Simulation summary

DFT (PBEsol) gives FeCo2Ga4 (I4/mmm) a cell volume per atom of 12.8 Å³ per atom.
HSE06 hybrid DFT gives AuAl (P6/mmm) a density of states within about 0.2 eV of the Fermi energy of 0.305 states/eV per atom.
mBEEF predicts that CaAl2C2 (#164) ((0001)-plane biaxial strain: -1.2%) has a ΔE vs. the undeformed cell of 4.497 meV per atom and an average of the two in-plane principal stresses (tension taken as positive) of -4.558 GPa.
HSE06 hybrid DFT predicts that ordered Ba0.5Sr0.25Ca0.25 (#216) has a calculated electronic band gap of 0.00 eV.